Calculations on an added helium atom in amorphous Ti37Al27C36 (in one cell, at the most stable site, with nearby atoms Ti 1.99, C 2.57, C 2.63 Å away) with r2SCAN meta-GGA (remark: a most stable site has a host atom moved to another place, and a lower one may have been missed; a learned potential made the glass) yield a vibrational frequency of He in the fixed host (lowest of three modes) of 309 cm⁻¹, a vibrational frequency of He in the fixed host (middle of three modes) of 337 cm⁻¹ and a vibrational frequency of He in the fixed host (highest of three modes) of 537 cm⁻¹.